MgZr₂O₅(0 0 1) (space group Cmcm) (5.2 Å slab) was studied in PW91, where its CBM depth below vacuum equals 2.01 eV.

A sheet of ScSbTe3 (space group P2/m) (3 layers) was studied in r2SCAN+D3(BJ)-ATM, where its CBM depth below vacuum equals 4.85 eV.

ordered In₀.₄Ga₀.₆P(11-20) (space group R3m) (4.0 Å slab) was studied in PBEsol, where its CBM depth below vacuum equals 3.78 eV.

chalcopyrite copper indium selenide(1 1 0) (space group I-42d) (8.2 Å slab) was studied in PBE, where its CBM depth below vacuum equals 4.07 eV. Measurements on CuInSe2 (chalcopyrite, I-42d) find an electron affinity of 4.7 eV.

The (001) surface of Cs2Te (space group Pnma) (5.7 Å film) was studied in PBEsol, where its CBM depth below vacuum equals 0.92 eV. In the lab, Cs2Te (Pnma) shows an electron affinity of 0.2 eV (p-type).

Within PBEsol, the (110) surface of BeTe (space group F-43m) (17.8 Å film) is found to have a CBM depth below vacuum of 3.76 eV.

The (110) surface of HfTiNi2Sn2 (space group Pmn21) (3.8 Å film) was studied in r2SCAN, where its CBM depth below vacuum equals 4.11 eV.

A two-dimensional (2D) nanosheet of SnO (tin(II) oxide) (space group Pmn2₁) (3 ML) was studied in LDA, where its CBM depth below vacuum equals 3.48 eV. Experiment gives SnO (P4/nmm) an electron affinity of 3.8 eV (printed film about 4 nm thick, UPS).

Within PBE, ordered ZnS₀.₅Se₀.₅(11-20) (space group R3m) (5.8 Å slab) is found to have a CBM depth below vacuum of 3.60 eV.

Within LDA, a two-dimensional (2D) nanosheet of BN (boron nitride) (space group P-6m2) (3 ML) is found to have a CBM depth below vacuum of 1.78 eV. As measured, BN (cubic, F-43m) has an electron affinity of -0.3 eV.

A two-dimensional (2D) nanosheet of ZnSiCl₆ was studied in HSE06@PBE, where its CBM depth below vacuum equals 3.34 eV.

A sheet of CdI2-type GeI2 (space group P-3m1) (1 layer) was studied in PBE, where its CBM depth below vacuum equals 3.69 eV.

Within PBE+D3(BJ), NaAg₂SbS₄(1 0 0) (space group I-42m) (15.2 Å slab) is found to have a CBM depth below vacuum of 4.45 eV.

A two-dimensional (2D) nanosheet of ordered In₀.₅Ga₀.₅Se (space group R3m) (3 ML) was studied in HSE06@PBE (remark: doubtful), where its CBM depth below vacuum equals 4.62 eV.

Within r2SCAN, the (1 1 1) surface of vacancy-ordered double perovskite cesium hexaiodoplatinate(IV) (6.5 Å slab) is found to have a CBM depth below vacuum of 4.47 eV.

A two-dimensional (2D) nanosheet of In₅GaTe₆ was studied in PBE, where its CBM depth below vacuum equals 3.94 eV.

α-caesium bifluoride(1 0 0) (space group I4/mcm) (9.2 Å slab) was studied in r2SCAN, where its CBM depth below vacuum equals 0.65 eV.

Within HSE06@PBE, Zn₄SSe₂Te(11-20) (space group P3m1) (4.0 Å slab) is found to have a CBM depth below vacuum of 2.80 eV.

Within PBEsol, Mg₂CdZnS₄(11-20) (space group R-3m) (7.4 Å slab) is found to have a CBM depth below vacuum of 4.18 eV.

Ca₃BN₃(1 1 0) (space group P4/mmm) (5.1 Å slab) was studied in revPBE, where its CBM depth below vacuum equals 1.11 eV.

A slab cut parallel to the (001) plane of MgTe (magnesium telluride) (approximately 12 Å thick, with Se on the outermost Te sites) was studied in PBE, where its CBM depth below vacuum equals 3.80 eV.

Within PBE, a Va_Se× center in a sheet of CdSbSe₃ (cell size N_atoms = 30) (remark: doubtful) is found to have a CBM depth below vacuum of 4.77 eV.

The (010) surface of Si3Ge (space group Cc) (6.7 Å film, hydrogen-capped) was studied in PBE, where its CBM depth below vacuum equals 3.70 eV.

A slab cut parallel to the (110) plane of CsI (caesium iodide) (around 10 Å in thickness) was studied in HSE06, where its CBM depth below vacuum equals 1.39 eV.

Within PBE, the (10-11) surface of Li2ZrN2 (space group P-3m1) (5.0 Å film) is found to have a CBM depth below vacuum of 1.07 eV.

Sr₃P₄(0 1 0) (space group Fdd2) (8.6 Å slab) was studied in PBEsol, where its CBM depth below vacuum equals 2.23 eV.

Within LDA, a two-dimensional (2D) nanosheet of ordered W₀.₅Mo₀.₅Se₂ (space group C2/m) (2 ML) is found to have a CBM depth below vacuum of 4.22 eV.

Within AM05, the (100) surface of α-cristobalite SiO2 (space group P41212) (5.0 Å film) is found to have a CBM depth below vacuum of 2.80 eV. Experimentally, SiO2 (phase not stated) has an electron affinity of 0.9 eV.

wurtzite aluminium antimonide(11-20) (6.5 Å slab) was studied in HSE06@PBE, where its CBM depth below vacuum equals 4.31 eV. Experimentally, AlSb (zincblende, F-43m) has an electron affinity of 3.64 eV (300 K).

The (100) surface of TiCrO4 (space group Pmn21) (7.3 Å film) was studied in r2SCAN, where its CBM depth below vacuum equals 5.91 eV.

Within PBEsol, ordered Sc₀.₅Al₀.₅N(11-20) (space group P3m1) (10.0 Å slab) is found to have a CBM depth below vacuum of 2.10 eV.

ordered Ge₀.₅Si₀.₅O₂(1 0 0) (space group P-42₁m) (8.5 Å slab) was studied in optB88-vdW, where its CBM depth below vacuum equals 5.46 eV.